Computed values

When TiTa [P4/mmm] is calculated with PBEsol+SOC, the near-Fermi-level density of states (DOS, window half-width ≈ 0.2 eV) is 1.911 states/eV per atom. When In₂PAs [R3̄m] is calculated with PET-OMat-S (machine-learned potential) (remark: without LO-TO splitting), the highest Γ-point phonon frequency is 342 cm^-1.